Computed values

r2SCAN molecular dynamics run on clean m-HfO2(-111), one impact of a neutral 35 eV Ar atom, incident along the normal, aimed at a point 0.1 Å from the highest Hf atom, on a line that passes 1.69 Å from O at the top and 0.10 Å from Hf 0.9 Å below the top, slab at 0 K, at the moment of the greatest force on the projectile (remark: one trajectory, not a mean) finished: force acting on the projectile = 102.6 eV/Å, distance from the impinging particle to its closest hafnium neighbor = 1.48 Å, vertical distance of the projectile below the host's top atom (negative above it) = -0.52 Å, kinetic energy of the projectile = 2.29 eV